First-principles data

mTASK run on PdPtSi2 in P4mm finished: DOS near EF (about ±0.2 eV) = 0.181 states/eV per atom, Fermi-surface average of vF = 7.555 10⁵ m/s
MACE-MPA-0 (machine-learned potential) run on FePt4Ni4 in I4/mmm, No. 139 finished: softest optical mode frequency at q = 0 (negative if unstable) = 86.93 cm-1